{"compound": "tetragonal Al3 Mg1 Ru2", "space_group": "P4/mmm", "method": "r2SCAN", "Vzz at the Mg nucleus [×10²¹ V/m²]": -0.79, "Mg quadrupolar asymmetry parameter ηQ": 0.00, "Mg quadrupolar coupling magnitude [MHz]": 3.78, "highest Mg NQR frequency [MHz]": 1.13, "Vzz at the Ru nucleus [×10²¹ V/m²]": 0.30, "Ru quadrupolar asymmetry parameter ηQ": 0.00}